According to G0W0@ωB97X-D3(BJ)//ωB97X-D3(BJ), gaseous HfCl(NMe2)3 (name: chlorotris(dimethylamido)hafnium) (remark: not checked against measurements) has an electron binding energy of occupied level 13, numbered downward from the highest with degenerate levels taken together of 23.3 eV and an electron binding energy of occupied level 14, numbered downward from the highest with degenerate levels taken together of 27.1 eV.
At the DD-PBE0 on r2SCAN geometries level, Mo interstitial in a-Ta3N5 (q = +4, EF = Eg/2 above the VBM, average of the lowest-energy sites of all cells) (remark: not checked against measurements; a learned potential made the glass) shows an E_sol (ref. free Mo atom) of -8.21 eV.
According to RPBE//r2SCAN+rVV10, the reaction AlBr2* + F* + HBr(g) → AlBr3* + HF(g) at a top Al atom (originally bonded to 3 F and 3 O) on fluorinated α-Al2O3(0001) with 10.2×10¹⁴ F/cm² (restructured surface, 1.37 nm² supercell) (remark: not checked against measurements; a state may be metastable; the surface has many rebuilt forms, and lower ones may exist) has a ΔE_uptake of the ligand of 0.69 eV.
According to HSE06 hybrid DFT, Nb on Hf's site next to Sn on Hf's site in monoclinic HfO2 in P21/c (charge -2, spin 1/2, about C1 symmetry, nucleus: Nb with 7 O at 1.95 to 2.28 Å, part of the defect and with the most spin) (remark: transition-metal guests' couplings missed their lab check; the orbital term is left out, and may be large) has an anisotropic hyperfine constant b of ⁹³Nb (A∥ = a + 2b) of -102 MHz.
At the r2SCAN+rVV10 level, the reaction B-N-H* + AlMe3 → B-N-AlMe2* + CH4 (next cycle's ligand exchange; following N-H* + BCl3 → N-BCl2* + HCl and then N-BCl2* + NH3 → N-BCl(NH2)* + HCl and then N-BCl(NH2)* + NH3 → N-B(NH2)2* + HCl; the grafted B is bonded to one NH of the surface) on β-phase Si3N4(0001) at coverages of 6.0 NH2 nm⁻² and 6.0 NH nm⁻² (simulation cell of area 1.50 nm²) (remark: not checked against measurements) shows a binding energy of the reactant to the surface (negative if bound) of -1.48 eV, an energy of reaction ΔEr (reactants and products both separated) of -1.97 eV, a ΔE from infinitely separated reactants to infinitely separated products for the best of the sites tested of -2.08 eV, a reaction energy ΔE from non-interacting reactants to adsorbed products, desorption not included of -2.07 eV and a ΔE for desorption of the volatile product of 0.10 eV.
At the DD-r2SCAN level, antisite gallium on the arsenic sublattice in zinc-blende GaAs in F-43m (most stable geometry for each charge state) (remark: the spin is unsure) shows a (0/1-) acceptor level above the valence band of 0.37 eV, a linear pressure coefficient of ε(0/-1) − E_VBM of -15 meV/GPa and a d[EC − ε(0/-1)]/dP of 129 meV/GPa.
At the HISS level, a complex of a missing carbon atom and aluminum substituting for silicon in 4H-SiC in P63mc (hk pair with h on the C sublattice and k on the Si sublattice, net magnetic moment 1 μB when the charge is 0 and 0 μB when it is -1) (remark: the spin is unsure; such values missed their lab check) shows a vertical emission energy for radiative electron capture at charge state 0 of 0.31 eV, a vertical optical ionization energy, electron to the conduction band, initial charge state -1 of 1.50 eV, an Eem for hole capture at q = -1 (vertical, if radiative) of 2.18 eV and a vertical optical transition energy for hole ionization at q = 0 of 3.37 eV.
At the rev-vdW-DF2//r2SCAN+rVV10 level, AlMe2(OiPr) adsorbed on Si(111), with one CH3 on each top Si atom (undissociated, 0.87 molecules/nm²) (remark: not checked against measurements; counts from the monomer, though the vapour can be largely dimers) shows an E_ads (negative for stable adsorption) of -0.46 eV.
According to r2SCAN with semicore states, an O atom (bonded to 4 In at 2.09 to 2.32 Å) in In-Zn-O in the amorphous phase (In:Zn at. ratio 1:1) (quenched, defect-free, sample ID 5) (remark: such values missed their lab check; a learned potential made the glass) has an oxygen-17 quadrupolar coupling C_Q of 2.62 MHz.
At the LAK ΔSCF on r2SCAN geometries level, an O atom (neighbours Ga at 1.82 Å (which has 4 O), Ga at 1.91 Å (4 O), Ga at 1.92 Å (4 O); 1.72 Å from the defect) at an O vacancy (charge +2; the missing O was bonded to 2 Ga and 1 Zn; nearest metals Ga at 1.8 Å, Zn at 2.3 Å, Ga at 2.4 Å, Ga at 3.1 Å and Ga at 3.1 Å) in Ga-Zn-O in the amorphous phase (Ga:Zn at. ratio 2:1) (remark: not checked against measurements; a learned potential made the glass; without the cell's charged background, about 0.2 eV higher per unit of positive charge) shows a ΔBE(O 1s) relative to the O mean in the defect-free film of 0.94 eV.
At the r2SCAN ΔSCF on r2SCAN+rVV10 geometries level, a C atom (bonded to H, N and C; one of 2 alike) of intact adsorbed pyridine on hydroxylated (0001) surface of hexagonal La2O3 with 10.0 OH groups per nm² (0.83 nm⁻² coverage) (remark: not checked against measurements; one of several forms of this termination; the surface is metastable, as it has a lower form) shows an initial-state part of the C 1s shift (relative to C bonded to H, N and C in gaseous pyridine) of 0.13 eV.
According to TASK, interstitial C near the interface of SiO2 on 4H-SiC(1-100) (1.0 Å into the amorphous SiO2 from interface 2, bonded to 1 C + 3 Si at charge +2, bonded to 1 C + 2 Si at charge -2) (remark: one site in one model; shallow levels aren't counted; includes a wider rearrangement of the stack; the defect moves or rebonds away from this site; its depth differs with its charge) has a lowest-formation-energy charge state with the Fermi level at the valence band edge of 4H-SiC of 2 e and an equilibrium defect charge with EF aligned to the bottom of the conduction band of 4H-SiC of 0.00 e.